{"formula": "Ca2NiPtN", "sg": "#123", "xc": "r2SCAN meta-GGA", "remark": "metallic, and in good metals electrons carry most of the heat", "electronic thermal conductivity by Wiedemann Franz at 300 K (PBEsol) [W/(m K)]": 120, "bulk over shear modulus": 1.85, "longitudinal sound speed [km/s]": 4.90, "transverse sound speed [km/s]": 2.75, "mean sound speed [km/s]": 3.06, "Debye temperature [K]": 352, "minimum lattice thermal conductivity [W/(m K)]": 0.86}
{"formula": "LuNi4Au", "sg": "#216", "xc": "r2SCAN meta-GGA", "electrons per atom (filled shells, Lu 5d)": 2.6, "band centre from the Fermi level (filled shells, Lu 5d) [eV]": -2.90, "electrons per atom (filled shells, Lu 4f)": 14, "band centre from the Fermi level (filled shells, Lu 4f) [eV]": -4.00, "electrons per atom (filled shells, Ni 3d)": 8.9, "band centre from the Fermi level (filled shells, Ni 3d) [eV]": -1.65}